Task: estimate the PBEsol result for monoclinic Ag₂CdSiSe₂Te₂ (No. 5).
Answer: shear modulus (Hill average) 14.91 GPa, Young's modulus (Hill average) 40.59 GPa and Poisson's ratio (Hill average) 0.361

Task: estimate the r²SCAN+rVV10 result for tetragonal Y₅Ir₄Ni (No. 123).
Answer: volume 19.6 Å³ per atom